Calculated properties

| Formula | Case | Functional | Remark | Result |
|---|---|---|---|---|
| the gas-phase dissociation Ta(NtBu)(OH)2 → Ta(NtBu)(OH) + OH | - | PBE0-D3(BJ)//ωB97X-D3(BJ) | not checked against measurements | ΔE<sub>diss</sub>(0 K) 5.44 eV |
| a-Si<sub>3</sub>N<sub>4</sub> with 4.3 NH<sub>2</sub> sites and 4.3 NH sites per nm² of surface | Si atom (bonded to 4 F, and to N of the surface) of intact adsorbed SiF4, 0.86 nm⁻² coverage | r2SCAN+rVV10 | one small patch, and a learned potential made the glass; the surface is metastable, as it has a lower form; at best metastable, as a reacted form is lower | length of the shortest silicon–fluorine bond 1.60 Å; longest Si–F bond length 1.62 Å; length of the Si-N bond to the substrate 2.02 Å; vertical position with respect to the top non-H surface atom prior to adsorption 0.3 Å |
| methylated amorphous SiO2 (a model of SiOCH), with 2.8 Si-CH3 and 1.4 OH per nm² | reaction O-H* + Hf(MeCp)2Me(OMe) → O-Hf(MeCp)2Me* + MeOH (Hf(MeCp)2Me(OMe) = methoxo(methyl)bis(methylcyclopentadienyl)hafnium), 1.45 nm² cell, gas at 10 Pa | transition-state theory on ωB97M-V//r2SCAN+rVV10 | r2SCAN+rVV10 missed its lab check on sticking probabilities; one patch of a glass that a learned potential made; the slab may have a lower form | activation energy for reaction out of the adsorbed state from the Arrhenius equation at 250 °C 0.49 eV; log10 of the rate constant from the adsorbed state in s⁻¹ at 250 °C 7.3; log10 of the reverse rate constant in s⁻¹ at 250 °C 10.6; log10 of the reactive sticking probability at 250 °C -2.9 |
| two-atom system of uncharged B and Sn in free space | lowest-energy state found, with respect to the isolated atoms | scalar-relativistic r2SCAN | not checked against measurements | interaction energy at a separation of 0.4 Å 993.3 eV; interaction energy at a separation of 0.45 Å 736.5 eV; interaction energy at a separation of 0.5 Å 556.3 eV; interaction energy at a separation of 0.6 Å 320.3 eV; interaction energy at a separation of 0.7 Å 187.9 eV; interaction energy at a separation of 0.8 Å 114.2 eV |
| gaseous dicarbonyl(cyclopentadienyl)(ethyl)ruthenium (RuCpEt(CO)2) | C atom (bonded to 2 H, C and Ru), in the isolated-molecule limit | r2SCAN on r2SCAN+rVV10 geometries | - | ground-state Bader charge of C -0.14 e; Bader charge on C in the core-hole state, including the charge of the hole -1.06 e |
| the gas-phase ligand exchange AlH(CH3)2 + SiH2I2 → Al(CH3)2I + SiH3I | - | ωB97X-D3(BJ) | - | ΔS‡(298 K, 1 bar) relative to separated reactants on the singlet surface -175.6 J/(mol K); ΔZPVE from the separated reactants to the singlet TS 9.0 kJ mol⁻¹ |
| the reaction SiF3I* → SiF3* + I* on Si-terminated IrSi(011) (axes b < a < c) | - | rev-vdW-DF2 | this method missed its lab check | barrier height from the adsorbed reactant to the transition state 0.41 eV; apparent activation energy relative to the gas-phase reactant -0.01 eV |
| CH<sub>3</sub>C(CH)OH on Ir(111) | - | rev-vdW-DF2 | this method missed its lab check; some starts fell apart, so it may be short-lived | energy of formation from CH<sub>4</sub>(g), H<sub>2</sub>O(g) and H<sub>2</sub>(g) 2.22 eV |